| compound | system | method | remark | shortest adsorbate-surface Ru-Ru bond length [Å] | d$_{min}$(N–Ru), adsorbate N to surface Ru [Å] | d$_{min}$(C–Ru), adsorbate C to surface Ru [Å] | longest Ru-N bond length in the adsorbate [Å] | longest C-N bond length in the adsorbate [Å] | longest Ru-C bond length in the adsorbate [Å] |
|---|---|---|---|---|---|---|---|---|---|
| Ru(Me-amd)2(CO)2 adsorbed on Al-terminated RuAl(100) precovered with 22.3 Ru per nm² | 1.61 nm² cell, Me-amd: N,N'-dimethylacetamidinate | rev-vdW-DF2 | an adsorbed state may be short-lived; the search may have missed a lower arrangement of the layer | 2.81 | 2.03 | 2.00 | 2.24 | 1.49 | 2.29 |